Within LDA, a neutral Cr vacancy in CrAl (P4/nmm) (32-atom cell, Al-rich) (remark: doubtful: it includes the strain energy of another functional's geometry) is found to have an energy of formation of 2.91 eV.

Within r²SCAN, the (110) face of Hf2TaRu (No. 123) (thickness t = 6.8 Å) is found to have an E_vac − EF of 4.25 eV.